First-principles data

Within PBEsol, B2 AuZn in Pm-3m (+2% biaxial strain in the (001) plane) (remark: doubtful) is found to have an energy relative to the unstrained structure of -1.101 meV/atom.
Co2CuGe2 in Pmma, orthorhombic (+1.6% biaxial strain in the (100) plane, other dimensions held) was studied in MACE-MPA-0 (machine-learned potential), where its energy relative to the unstrained structure equals 7.570 meV/atom and its mean in-plane stress σ_∥ (positive = tensile) equals 5.604 GPa.
InAl5N5Sb in P3m1 (+1% biaxial strain in the (0001) plane) was studied in PBEsol, where its energy relative to the unstrained structure equals 2.388 meV/atom and its mean in-plane stress σ_∥ (positive = tensile) equals 2.843 GPa.
Within PET-OMat-S (machine-learned potential), TiZrSi2 in Pmn21, orthorhombic (-2.4% biaxial strain in the (001) plane) is found to have an energy relative to the unstrained structure of 18.22 meV/atom and a mean in-plane stress σ_∥ (positive = tensile) of -7.739 GPa.
GeSi3O8 in Pmmm, orthorhombic (-1.5% uniaxial strain along [001]) was studied in rigid-ion Morse (force field), where its energy relative to the unstrained structure equals 2.781 meV/atom and its longitudinal stress in uniaxial tension (+) or compression (−) equals -7.031 GPa.
Within PET-OMAD-S (machine-learned potential), Cu4AlGa3O8 in P-3m1 (-1.2% biaxial strain in the (0001) plane) is found to have an energy relative to the unstrained structure of 2.903 meV/atom and a mean in-plane stress σ_∥ (positive = tensile) of -3.699 GPa.
Pb8S7Se in P2/m, monoclinic (-0.75% biaxial strain in the (001) plane) was studied in r2SCAN, where its energy relative to the unstrained structure equals 0.822 meV/atom and its mean in-plane stress σ_∥ (positive = tensile) equals -0.622 GPa.
GST124 in R-3m, rhombohedral (-1% uniaxial strain along [1-100]) was studied in SevenNet-l3i5 (machine-learned potential), where its energy relative to the unstrained structure equals 0.225 meV/atom and its longitudinal stress in uniaxial tension (+) or compression (−) equals -0.262 GPa.
IrRuSr4O8 in C2/m, monoclinic (-3% biaxial strain in the (010) plane, other dimensions held) was studied in SevenNet-0 (machine-learned potential), where its energy relative to the unstrained structure equals 25.31 meV/atom and its mean in-plane stress σ_∥ (positive = tensile) equals -10.52 GPa.
niobium pentoxide in Pmmn, orthorhombic (-1.2% biaxial strain in the (001) plane) was studied in SevenNet-l3i5 (machine-learned potential), where its energy relative to the unstrained structure equals 4.907 meV/atom and its mean in-plane stress σ_∥ (positive = tensile) equals -4.453 GPa.
Within r2SCAN, rock-salt AgCl in Fm-3m (+1.6% biaxial strain in the (111) plane) is found to have an energy relative to the unstrained structure of 0.795 meV/atom and a mean in-plane stress σ_∥ (positive = tensile) of 0.440 GPa.
BiZnCu6 in Pmm2, orthorhombic (+2% biaxial strain in the (010) plane, other dimensions held) was studied in SevenNet-l3i5 (machine-learned potential), where its energy relative to the unstrained structure equals 7.951 meV/atom and its mean in-plane stress σ_∥ (positive = tensile) equals 4.171 GPa.
Within PET-OMat-S (machine-learned potential), InGa3O6 in Cm (-2% uniaxial strain along [001]) is found to have an energy relative to the unstrained structure of 1.483 meV/atom and a longitudinal stress in uniaxial tension (+) or compression (−) of -1.895 GPa.
Within GFN1-xTB (tight binding), AlGaInP3 in Imm2, orthorhombic (+3% biaxial strain in the (001) plane) is found to have an energy relative to the unstrained structure of 11.38 meV/atom and a mean in-plane stress σ_∥ (positive = tensile) of 2.553 GPa.
SnGeSiSe6 in P2 (+1.6% biaxial strain in the (100) plane, other dimensions held) was studied in MACE-MPA-0 (machine-learned potential), where its energy relative to the unstrained structure equals 3.851 meV/atom and its mean in-plane stress σ_∥ (positive = tensile) equals 0.945 GPa.
AlGaP2 in R3m, rhombohedral (-3.6% biaxial strain in the (0001) plane) was studied in PBEsol, where its energy relative to the unstrained structure equals 33.91 meV/atom and its mean in-plane stress σ_∥ (positive = tensile) equals -7.690 GPa.